Q: What does r2SCAN+rVV10 shifted to the HSE06 gap give for Cs2AlBS4 [Fddd]?
A: The refractive index at long wavelengths is 1.93, the electronic permittivity is 3.74, the refractive index at 589 nm is 1.98, the birefringence at long wavelengths is 0.101, the birefringence at 589 nm is 0.112 and the Abbe number is 29.

Q: What does r2SCAN+U shifted to the HSE06 gap give for MnSc2CrO6 [P21/c]?
A: The refractive index at long wavelengths is 2.18, the electronic permittivity is 4.74, the refractive index at 589 nm is 2.25, the birefringence at long wavelengths is 0.177, the birefringence at 589 nm is 0.213 and the Abbe number is 21.

Q: What does r2SCAN shifted to the HSE06 gap give for BaSrHfSnO6 [F-43m]?
A: The refractive index at long wavelengths is 1.95, the electronic permittivity is 3.81, the refractive index at 589 nm is 1.98, the Abbe number is 45, the onset of direct absorption at 1 per μm is 6.31 eV and the calculated onset above band gap is 0.49 eV.

Task: estimate the r2SCAN shifted to the HSE06 gap result for SmY3V4O16 [C222].
Answer: refractive index at long wavelengths 2.02, electronic permittivity 4.09, refractive index at 589 nm 2.07, birefringence at long wavelengths 0.167, birefringence at 589 nm 0.181 and Abbe number 28

Q: What does r2SCAN+rVV10 shifted to the HSE06 gap give for CsK2CaBr5 [Immm]?
A: The refractive index at long wavelengths is 1.65, the electronic permittivity is 2.74, the refractive index at 589 nm is 1.68, the birefringence at long wavelengths is 0.011, the birefringence at 589 nm is 0.012 and the Abbe number is 36.

Q: What does r2SCAN+rVV10 shifted to the HSE06 gap give for ordered MgTe0.5S0.5 [R3m]?
A: The refractive index at long wavelengths is 2.16, the electronic permittivity is 4.68, the refractive index at 589 nm is 2.27, the birefringence at long wavelengths is 0.012, the birefringence at 589 nm is 0.011 and the onset of direct absorption at 1 per μm is 3.42 eV.

Task: estimate the r2SCAN+U shifted to the HSE06 gap result for Ba5V5O14 [C2].
Answer: refractive index at long wavelengths 2.28, electronic permittivity 5.18, refractive index at 589 nm 3.18, birefringence at long wavelengths 0.200, birefringence at 589 nm 1.064 and onset of direct absorption at 1 per μm 1.98 eV

Task: estimate the r2SCAN shifted to the HSE06 gap result for ThCN [C2/m].
Answer: refractive index at long wavelengths 2.50, electronic permittivity 6.26, refractive index at 589 nm 2.63, birefringence at long wavelengths 0.188, birefringence at 589 nm 0.227 and onset of direct absorption at 1 per μm 3.09 eV

Task: estimate the r2SCAN shifted to the HSE06 gap result for Cu2ZrTeSe2 [C2/m].
Answer: refractive index at long wavelengths 3.35, electronic permittivity 11.2, refractive index at 589 nm 3.52, birefringence at long wavelengths 0.536, birefringence at 589 nm 0.626 and onset of direct absorption at 1 per μm 0.89 eV

Q: What does r2SCAN shifted to the HSE06 gap give for Li12UN6 [R-3]?
A: The refractive index at long wavelengths is 2.25, the electronic permittivity is 5.07, the refractive index at 589 nm is 2.40, the birefringence at long wavelengths is 0.042, the birefringence at 589 nm is 0.050 and the Abbe number is 9.9.

Q: What does r2SCAN+rVV10 shifted to the HSE06 gap give for C18H14N4 [P-1]?
A: The refractive index at long wavelengths is 1.88, the electronic permittivity is 3.55, the refractive index at 589 nm is 1.97, the birefringence at long wavelengths is 0.726, the birefringence at 589 nm is 0.872 and the Abbe number is 13.

Q: What does r2SCAN+U shifted to the HSE06 gap give for FeAu2InO6 [C2/c]?
A: The refractive index at long wavelengths is 2.47, the electronic permittivity is 6.12, the refractive index at 589 nm is 2.64, the birefringence at long wavelengths is 0.479, the birefringence at 589 nm is 0.570 and the onset of direct absorption at 1 per μm is 2.53 eV.

Q: What does r2SCAN+rVV10 shifted to the HSE06 gap give for Na2BiNpSe4 [P2/m]?
A: The refractive index at long wavelengths is 2.70, the electronic permittivity is 7.27, the refractive index at 589 nm is 3.07, the birefringence at long wavelengths is 0.281, the birefringence at 589 nm is 0.683 and the onset of direct absorption at 1 per μm is 2.15 eV.

Q: What does r2SCAN shifted to the HSE06 gap give for YAuSe2 [Ima2]?
A: The refractive index at long wavelengths is 3.31, the electronic permittivity is 11.0, the refractive index at 589 nm is 4.08, the birefringence at long wavelengths is 0.486, the birefringence at 589 nm is 0.914 and the onset of direct absorption at 1 per μm is 1.66 eV.

Task: estimate the r2SCAN+U+rVV10 shifted to the HSE06 gap result for KMnTiCl6 [C2/c].
Answer: refractive index at long wavelengths 1.74, electronic permittivity 3.02, refractive index at 589 nm 1.77, birefringence at long wavelengths 0.029, birefringence at 589 nm 0.038 and onset of direct absorption at 1 per μm 2.97 eV

Q: What does r2SCAN+rVV10 shifted to the HSE06 gap give for C14H19BO4 [P21]?
A: The refractive index at long wavelengths is 1.65, the electronic permittivity is 2.73, the refractive index at 589 nm is 1.68, the birefringence at long wavelengths is 0.142, the birefringence at 589 nm is 0.157 and the Abbe number is 31.

Q: What does r2SCAN shifted to the HSE06 gap give for TlBi2ScO6 [R3]?
A: The refractive index at long wavelengths is 2.32, the electronic permittivity is 5.39, the refractive index at 589 nm is 2.42, the birefringence at long wavelengths is 0.092, the birefringence at 589 nm is 0.119 and the Abbe number is 17.

Task: estimate the r2SCAN shifted to the HSE06 gap result for NaPbRhF6 [P42nm].
Answer: refractive index at long wavelengths 1.65, electronic permittivity 2.72, refractive index at 589 nm 1.68, birefringence at long wavelengths 0.023, birefringence at 589 nm 0.022 and Abbe number 32

Task: estimate the r2SCAN+U shifted to the HSE06 gap result for LiCoAsO4 [P21/m].
Answer: refractive index at long wavelengths 1.84, electronic permittivity 3.39, refractive index at 589 nm 1.87, birefringence at long wavelengths 0.050, birefringence at 589 nm 0.052 and Abbe number 39

Task: estimate the r2SCAN+U+rVV10 shifted to the HSE06 gap result for V3OF11 [P21].
Answer: refractive index at long wavelengths 1.76, electronic permittivity 3.10, refractive index at 589 nm 1.80, birefringence at long wavelengths 0.139, birefringence at 589 nm 0.143 and Abbe number 25

Task: estimate the r2SCAN+U shifted to the HSE06 gap result for A-site-ordered perovskite DyCu3Fe4O12 (remark: 4f levels left out).
Answer: refractive index at long wavelengths 2.83, electronic permittivity 8.03, refractive index at 589 nm 4.08, onset of direct absorption at 1 per μm 2.06 eV, calculated onset above band gap 0.00 eV and onset of direct absorption at 10 per μm 2.19 eV

Q: What does r2SCAN shifted to the HSE06 gap give for TlPbF3 [R3c]?
A: The refractive index at long wavelengths is 1.87, the electronic permittivity is 3.50, the refractive index at 589 nm is 1.92, the birefringence at long wavelengths is 0.063, the birefringence at 589 nm is 0.073 and the Abbe number is 26.

Task: estimate the r2SCAN+rVV10 shifted to the HSE06 gap result for Rb6H4Se [Cmcm].
Answer: refractive index at long wavelengths 1.73, electronic permittivity 2.98, refractive index at 589 nm 1.80, birefringence at long wavelengths 0.027, birefringence at 589 nm 0.039 and Abbe number 13

Q: What does r2SCAN shifted to the HSE06 gap give for TlVPS5 [C2/m]?
A: The refractive index at long wavelengths is 2.54, the electronic permittivity is 6.44, the refractive index at 589 nm is 2.71, the birefringence at long wavelengths is 0.364, the birefringence at 589 nm is 0.297 and the onset of direct absorption at 1 per μm is 1.48 eV.

Q: What does r2SCAN shifted to the HSE06 gap give for LiLuSe2 [R-3m]?
A: The refractive index at long wavelengths is 2.46, the electronic permittivity is 6.06, the refractive index at 589 nm is 2.61, the birefringence at long wavelengths is 0.109, the birefringence at 589 nm is 0.148 and the onset of direct absorption at 1 per μm is 3.88 eV.

Task: estimate the r2SCAN shifted to the HSE06 gap result for AgPdO2 [Pmna].
Answer: refractive index at long wavelengths 3.80, electronic permittivity 14.5, refractive index at 589 nm 1.41, birefringence at long wavelengths 0.279, birefringence at 589 nm 1.542 and onset of direct absorption at 1 per μm 1.52 eV

Q: What does r2SCAN+rVV10 shifted to the HSE06 gap give for UCl2F2 [C2/m]?
A: The refractive index at long wavelengths is 1.74, the electronic permittivity is 3.04, the refractive index at 589 nm is 1.77, the birefringence at long wavelengths is 0.159, the birefringence at 589 nm is 0.180 and the Abbe number is 35.

Task: estimate the r2SCAN shifted to the HSE06 gap result for Ca3CrTa3N8 [R-3m].
Answer: refractive index at long wavelengths 3.07, electronic permittivity 9.45, refractive index at 589 nm 3.08, birefringence at long wavelengths 0.561, birefringence at 589 nm 0.327 and onset of direct absorption at 1 per μm 1.18 eV

Task: estimate the r2SCAN+U+rVV10 shifted to the HSE06 gap result for MnV2Br6 [C2/m].
Answer: refractive index at long wavelengths 1.97, electronic permittivity 3.90, refractive index at 589 nm 2.02, birefringence at long wavelengths 0.064, birefringence at 589 nm 0.074 and Abbe number 28

Task: estimate the r2SCAN shifted to the HSE06 gap result for AgVWO6 [P-31c].
Answer: refractive index at long wavelengths 2.83, electronic permittivity 8.03, refractive index at 589 nm 3.82, birefringence at long wavelengths 0.061, birefringence at 589 nm 0.056 and onset of direct absorption at 1 per μm 1.69 eV

Task: estimate the r2SCAN shifted to the HSE06 gap result for Ba3Al3N5 [P-1].
Answer: refractive index at long wavelengths 2.30, electronic permittivity 5.30, refractive index at 589 nm 2.41, birefringence at long wavelengths 0.137, birefringence at 589 nm 0.183 and Abbe number 14

Task: estimate the r2SCAN+rVV10 shifted to the HSE06 gap result for BaCa2GeBr8 [P2/m].
Answer: refractive index at long wavelengths 1.92, electronic permittivity 3.69, refractive index at 589 nm 1.99, birefringence at long wavelengths 0.019, birefringence at 589 nm 0.014 and Abbe number 19